{"compound": "A15 V3Sn", "system": "uniaxial [110] strain of -1.5%, laterally clamped", "method": "HSE06 hybrid DFT", "remark": "without LO-TO splitting", "highest phonon wavenumber at q = 0 (without LO–TO splitting) [1/cm]": 276}
{"compound": "tetragonal Ga4NAs2Bi", "space_group": "I-42m", "method": "PET-OMat-S (machine-learned potential)", "remark": "without LO-TO splitting", "highest phonon wavenumber at q = 0 (without LO–TO splitting) [1/cm]": 485}
{"compound": "rhombohedral Ta2BeNb3", "space_group": "R-3m", "method": "MACE-MPA-0 (machine-learned potential)", "remark": "without LO-TO splitting", "highest phonon wavenumber at q = 0 (without LO–TO splitting) [1/cm]": 439}
{"compound": "orthorhombic SrZnInGa2", "space_group": "Imm2", "method": "PET-OMAD-S (machine-learned potential)", "remark": "without LO-TO splitting", "highest phonon wavenumber at q = 0 (without LO–TO splitting) [1/cm]": 220}
{"compound": "trigonal Rh2Al3", "space_group": "P-3m1", "system": "cell parameters taken from Pt2Al3", "method": "DFT (PBEsol)", "remark": "without LO-TO splitting", "highest phonon wavenumber at q = 0 (without LO–TO splitting) [1/cm]": 324}
{"compound": "orthorhombic La4Pt4Bi3Sb", "space_group": "Imm2", "method": "r2SCAN meta-GGA", "remark": "without LO-TO splitting", "highest phonon wavenumber at q = 0 (without LO–TO splitting) [1/cm]": 190}
{"compound": "tetragonal CuAuSn", "space_group": "I4/mmm", "method": "DFT (PBEsol)", "remark": "without LO-TO splitting", "highest phonon wavenumber at q = 0 (without LO–TO splitting) [1/cm]": 182}
{"compound": "orthorhombic MoRu2", "space_group": "Cmcm", "method": "DFT (PBEsol)", "remark": "without LO-TO splitting", "highest phonon wavenumber at q = 0 (without LO–TO splitting) [1/cm]": 226}